{"compound": "a-HfO2 (6.7 OH/nm²)", "system": "reaction O-[C6H12BO2]* + HfCl4 → O-HfCl3* + [C6H12BO2]Cl at a full inhibitor layer of pinacolborane (bound by HBpin + H* → BC6H12O2* + H2; 3.3 per nm²), less one molecule per cell,, A = 1.19 nm² per cell", "method": "r2SCAN+rVV10", "remark": "one patch of a glass that a learned potential made", "B–Cl distance between the reacting atoms in the transition state [Å]": 1.85, "Hf–O distance between the reacting atoms in the transition state [Å]": 1.98, "B–O distance between the reacting atoms in the transition state [Å]": 2.21, "Hf–Cl distance between the reacting atoms in the transition state [Å]": 2.59}
{"compound": "a-Al2O3 (7.2 OH/nm²)", "system": "reaction O-[C6H12BO2]* + MoCl5 → O-MoCl4* + [C6H12BO2]Cl at a full inhibitor layer of pinacolborane (bound by HBpin + H* → BC6H12O2* + H2; 2.7 per nm²), less one molecule per cell,, A = 1.11 nm² per cell", "method": "r2SCAN+rVV10", "remark": "an unconfirmed saddle; one patch of a glass that a learned potential made; the slab has a lower form", "B–Cl distance between the reacting atoms in the transition state [Å]": 1.79, "Mo–O distance between the reacting atoms in the transition state [Å]": 1.80, "B–O distance between the reacting atoms in the transition state [Å]": 2.01, "Mo–Cl distance between the reacting atoms in the transition state [Å]": 3.91}